| compound | symmetry | case | functional | remark | result |
|---|---|---|---|---|---|
| Pd$_3$PtCd$_2$ | P4/mmm | - | DFT (r2SCAN) | - | bulk modulus 154 GPa |
| Y$_4$N$_2$STe$_2$ | C2/m | - | r²SCAN+D3(BJ) | - | hole mass (harmonic mean over directions) 0.379 m_e |
| Ti$_3$Ru$_3$Ni$_2$Al$_2$ | Amm2 | (010) facet, 8.3-Å-thick slab | DFT (PBEsol) | - | density of states within about 0.2 eV of the Fermi level 0.711 states/eV per atom |
| Cd$_4$SeTe$_3$ | Amm2 | - | DFT (r2SCAN) | - | volume 33.6 Å³ per atom |
| Pb$_6$STe$_5$ | P$\bar{3}$m1 | Sb dopant on a Pb site (site 2 of 3), 1/24 substitution | hybrid DFT (HSE06) | - | calculated widest gap near the Fermi level 0.951 eV; calculated gap between filled and empty levels 0.000 eV |
| Pt$_2$NiAg | - | (11$\bar{2}$0)-oriented slab, ca. 8 Å thick, outermost silver exchanged for zinc | DFT (PBEsol) | - | work function 4.88 eV |
| Hf$_3$ZrP$_4$ | P3m1 | neutral P vacancy (site 2 of 4), 32-atom cell, chemical potentials of the pure elements | DFT (r2SCAN) | - | formation energy 4.13 eV |
| BaAgSi | P2$_1$3 | Sr dopant on a Ba site, 1/8 substitution | OFR2 | - | density of states within about 0.4 eV of the Fermi level 0.516 states/eV per atom |
| ZrNbMn$_4$ | F$\bar{4}$3m | Cr dopant on a Nb site, 1/4 substitution | hybrid DFT (HSE06) | doubtful: the cell isn't fully relaxed | density of states within about 0.4 eV of the Fermi level 0.561 states/eV per atom; spin polarisation near the Fermi level -19.66 %; net spin moment of the cell 49.6 μB; largest spin moment on one atom 3.872 μB |
| CdO | Pm-3n | neutral Cd vacancy, 24-atom cell, Cd-rich | DFT (PBEsol) | - | formation energy 4.72 eV |
| Ta$_8$Pd | I4/mmm | (100) facet, 9.6-Å-thick slab | DFT (r2SCAN) | - | mean distance to the nearest neighbour 2.766 Å; distance between the film's outermost nuclei 7.841 Å; shortest distance between two atoms 2.723 Å |
| HfSbTe | Immm | (100) facet, 3.8-Å-thick slab | TM | - | ionization energy 4.41 eV |